- Ni6Ge2As (P-62m): r²SCAN colour CIELAB (L*) 80, colour CIELAB (a*) 0.00, colour CIELAB (b*) 9, colour CIELAB (C*) 9
- Ti4CoNi (F-43m): r²SCAN bulk modulus 154 GPa
- Cs3BiF8 (P63mc): r²SCAN volume 20.8 Å³ per atom
- ScHfGa2 (P4/mmm): r²SCAN volume 18.3 Å³ per atom
- Fe3IrPt2 (P4/mmm): r²SCAN energy of formation -0.29 eV per atom
- Na3Sc(BO3)2 (P21/c): r²SCAN elastic constant (C46) 24.2 GPa
- Tl2CdSiTe4 (I-42m): r2SCAN+rVV10 nearest neighbours (Si–Te) 2.55 Å, nearest neighbours (Cd–Te) 2.85 Å, nearest neighbours (Tl–Te) 3.49 Å
- Sr6Au2S (Pnnm): r²SCAN field gradient Vzz (S) 0.42 ×10²¹ V/m², field gradient's asymmetry (S) 0.94, quadrupole coupling size (S) 0.696 MHz, highest NQR line (S) 0.396 MHz
- RbPbPSe4 (P2_1/m): r2SCAN+rVV10 energy of formation -0.68 eV per atom
- Y2CrMnSi2C (Cm): r²SCAN elastic constant (C46) 8.5 GPa
- YRu2RhB2 (Cmmm): r²SCAN bulk modulus 232 GPa
- Sr2Ag2Zn3 (C2/m): r²SCAN field gradient Vzz (Sr) -2.50 ×10²¹ V/m², field gradient's asymmetry (Sr) 0.68, quadrupole coupling size (Sr) 18.4 MHz, highest NQR line (Sr) 2.95 MHz, field gradient Vzz (Ag) 10.0 ×10²¹ V/m², field gradient's asymmetry (Ag) 0.73
- K2Hg(SeO3)2 (R-3m): r2SCAN shifted to the HSE06 gap refractive index at 589 nm (across c) 1.91, refractive index at 589 nm (along c) 1.77
- LiWF6 (P-1): r2SCAN+U volume 12.9 Å³ per atom
- Se (C222_1): r2SCAN+rVV10 electrons per atom (filled shells, Se 4p) 4.1, band centre from the valence band top (filled shells, Se 4p) -2.98 eV
- Cs2Cu3FeF12 (P1): r2SCAN+U largest spin moment within a sphere 4.04 μB